Calculated properties

Formula, Symmetry, System, Functional, Result, expt.
LiScS2, P3m1, -, PBE+D3(BJ), a-axis lattice constant 3.922 Å; c lattice constant 18.30 Å, -
TiMoTe4, P-6m2, "In substitutional on Mo (In_Mo), 1 in 4", rev-vdW-DF2, a-axis lattice constant 3.713 Å; c lattice constant 13.58 Å; average bond length at the dopant site (6 nearest neighbors) 2.957 Å; ΔV_atom/V_atom 3.569 %, -
GeSi3C3Sn, P3m1, -, LDA, a-axis lattice constant 3.336 Å; c lattice constant 11.28 Å, -
NbAs, I41md, "Zr substituting for Nb, 1 in 18", GGA-PBEsol, a-axis lattice constant 3.443 Å; c lattice constant 11.67 Å; average bond length at the dopant site (6 nearest neighbors) 2.654 Å; ΔV_atom/V_atom 0.824 %, -
Ti2NbCo8Al, Pmm2, "Cu substitutional on Co (Cu_Co) (site 2 of 4), 1 in 16", GGA-PBEsol, a-axis lattice constant 4.633 Å; unit-cell edge length b 4.650 Å; c lattice constant 6.569 Å; average bond length at the dopant site (6 nearest neighbors) 2.342 Å; ΔV_atom/V_atom 0.580 %, -
AuCu3Sn4, Cmce, "In substitutional on Sn (In_Sn) (next to 1 Au and 5 Cu), 6.25% In", GGA-PBEsol, a-axis lattice constant 8.320 Å; unit-cell edge length b 14.52 Å; c lattice constant 5.138 Å; average bond length at the dopant site (6 nearest neighbors) 2.746 Å; ΔV_atom/V_atom -0.319 %, -
ordered HfS0.5SeTe0.5, P3m1, "As substitutional on S (As_S), 1 in 4", r2SCAN+D3(BJ), a-axis lattice constant 3.757 Å; c lattice constant 12.45 Å; average bond length at the dopant site (3 nearest neighbors) 2.631 Å; ΔV_atom/V_atom -1.114 %, -
TiMoC, P3m1, "O substituting for C, 25% O", GGA-PBEsol, a-axis lattice constant 2.999 Å; c lattice constant 4.714 Å; average bond length at the dopant site (6 nearest neighbors) 2.124 Å; ΔV_atom/V_atom -0.544 %, -
AgCuAl, Imm2, -, r²SCAN, a-axis lattice constant 3.033 Å; unit-cell edge length b 3.216 Å; c lattice constant 8.806 Å; density ρ 7.669 g/cc; average nearest-neighbor distance 2.595 Å; shortest interatomic contact 2.537 Å, -
CuGaS2, Pmn21, -, GGA-PBE, a-axis lattice constant 3.827 Å; unit-cell edge length b 7.577 Å; c lattice constant 5.361 Å; density ρ 4.217 g/cc; average nearest-neighbor distance 2.274 Å; shortest interatomic contact 2.223 Å, "CuGaS2 (chalcopyrite, I-42d): density = 4.35 g/cm³"
ordered W0.25Mo0.75S1.25Se0.75, Pm, -, PBE+D3(BJ), a-axis lattice constant 5.533 Å; unit-cell edge length b 3.199 Å; c lattice constant 12.41 Å; density ρ 6.570 g/cc; average nearest-neighbor distance 2.430 Å; conventional-cell β 90.44 deg, -
GeSi4C, P3m1, -, GGA-PBEsol, a-axis lattice constant 3.604 Å; c lattice constant 9.032 Å; density ρ 3.219 g/cc; average nearest-neighbor distance 2.131 Å; shortest interatomic contact 1.900 Å, -
B20 RuGe, P213, -, GGA-PBEsol, a-axis lattice constant 4.829 Å; density ρ 10.24 g/cc; average nearest-neighbor distance 2.450 Å; shortest interatomic contact 2.450 Å, a = 4.85 Å (cubic)
Hf2ZrSnO8, Pmmm, -, r²SCAN, a-axis lattice constant 3.215 Å; unit-cell edge length b 6.807 Å; c lattice constant 6.840 Å, -
TaMoS2Se2, P-6m2, "Bi substitutional on Ta (Bi_Ta), 1 in 4", r2SCAN+D3(BJ), a-axis lattice constant 3.389 Å; c lattice constant 12.56 Å; average bond length at the dopant site (6 nearest neighbors) 2.683 Å; ΔV_atom/V_atom 4.476 %, -
titanium monosilicide (TiSi), Cmmm, "Bi substitutional on Si (Bi_Si), 1 in 16", r²SCAN, a-axis lattice constant 3.633 Å; unit-cell edge length b 4.377 Å; c lattice constant 3.791 Å; average bond length at the dopant site (12 nearest neighbors) 2.932 Å; ΔV_atom/V_atom 4.464 %, -